Calculated properties

[r²SCAN+U] Y2CoCrO6 in P21/c: electron effective mass m* = 3.40 m₀
[r²SCAN+rVV10] NaIn2AlCl6 in P-3m1: electron effective mass m* = 0.61 m₀